DFT results

TASK run on O interstitial near the amorphous Al2O3/bixbyite In2O3(001) interface, layer: amorphous Al2O3, distance from interface 2: 1.9 Å, bonded atoms: 2 Al + 1 In (charge +2), 4 Al (charge -2) (remark: one site in one model; one charge is only metastable; the glass itself may hold the carrier; the defect moves or rebonds away from this site; its depth differs with its charge; a lower state of another sort isn't counted; the same calculation in HSE06 missed its lab check) finished: transition level above valence band of bixbyite In2O3 (+2/+1) = -0.72 eV